Computed values

Crystal  Symmetry  Case  Method  Elastic shear modulus [GPa]  E [GPa]  measured
HfNbGaC  P3m1  -  r²SCAN  83.2  214  -
TaOsB  No. 51  -  GGA-PBE  156  401  -
ScFe2P2  I4/mmm  -  r²SCAN  127  311  -
AgIn2AsTe2  No. 119  -  r2SCAN+rVV10  17  45  -
Tm2Pt4CdIn  No. 123  -  GGA-PBE  23.9  67  -
LuRu3Si2  P6/mmm  -  r²SCAN  91.1  237  -
rock-salt BeO  -  -  r²SCAN  159  397  BeO (P63mc): shear modulus 161.8 GPa (polycrystal, 298 K); BeO (phase not stated): Young's modulus 345 GPa (substrate ceramic with traces of glass)
V2CN  No. 194  -  r²SCAN  222  543  -
NaLiCo2O4  No. 194  -  r2SCAN+rVV10  101  253  -
LaAu2  No. 191  without spin polarization  r²SCAN  16  45  -
W2CoNiSi2  No. 63  without spin polarization  r²SCAN  173  436  -
YMn2Ge2  No. 139  -  r²SCAN  52.1  130  -
MgCuBe  No. 63  -  r²SCAN  74  177  -
Ti3PtB4  No. 47  -  GGA-PBE  177  424  -
TaVW2  No. 216  -  r²SCAN  70  191  -
TmBi2O4I  No. 123  -  GGA-PBE  37  94  -
LiBC  No. 187  -  GGA-PBE  121  286  -
CrN  No. 194  -  GGA-PBE  237  581  CrN (B1-NaCl, Fm-3m): Young's modulus 400 GPa
Ta5NbCN2  Cm  -  r²SCAN  136  353  -
RaInGeH  No. 156  -  r²SCAN  30.2  73  -
Fe2Sc3B3O12  No. 230  -  r2SCAN+U  118  302  -
KPt2Au3  No. 191  -  r²SCAN  39  104  -
Li2NiZrO4  No. 119  -  r²SCAN  98  239  -
NaCl-type AmTe  -  -  r2SCAN+rVV10  27  68  -
Si3B18As8Se  P321  -  r2SCAN+rVV10  45  109  -
TbBe2H2  No. 164  -  GGA-PBE  33  88  -
NaB2F7  No. 5  -  r²SCAN  9  23  -
Be2As2O7  No. 6  -  r2SCAN+rVV10  64  165  -
WReO5(OH)  Pm  -  r²SCAN  108.1  256  -
RbKNaSb  No. 216  -  r2SCAN+rVV10  10  25  -
Rb2CuVS4  No. 70  -  r2SCAN+rVV10  7  20  -
Ir2B3  No. 12  -  r²SCAN  70  192  -